Computed values

* the gas-phase dissociation Mo(NtBu)2(OH)2⁻ → Mo(NtBu)(OH)2⁻ + NtBu: ωB97M-V//ωB97X-D3(BJ) (remark: not checked against measurements) dissociation energy at 0 K 4.31 eV
* gas-phase dissociation Zn(nPr)⁻ → Zn + nPr⁻: ωB97M-V//ωB97X-D3(BJ) (remark: not checked against measurements) dissociation energy at 0 K 1.35 eV
* gas-phase dissociation Mn(MeCp)(CO)3⁺ → Mn(CO)3 + MeCp⁺: ωB97M-V//ωB97X-D3(BJ) (remark: not checked against measurements; the double hybrid and the other functionals disagree; a ground state's spin is unsure) dissociation energy at 0 K 5.40 eV
* gas-phase dissociation SiH2(NMe3)⁺ → SiH(NMe3)⁺ + H: ωB97M-V//ωB97X-D3(BJ) (remark: not checked against measurements) dissociation energy at 0 K 2.51 eV